Computed values

We ran r²SCAN+rVV10 on Ca8BiSb5 in I-4 and found that its single-crystal elastic constant C16 is -2.7 GPa.